Calculated properties

| Compound | Symmetry | System | Method | Largest screened d-shell local moment in the paramagnetic phase [μ_B] | Highest instantaneous on-site magnetic moment of the d electrons [μ_B] | Mass enhancement m*/m |
|---|---|---|---|---|---|---|
| Hf3 Mn2 Pd1 | P4/mmm | +2% isotropic strain within the (110) plane | PBEsol+DMFT | 0.313 | 1.824 | 1.285 |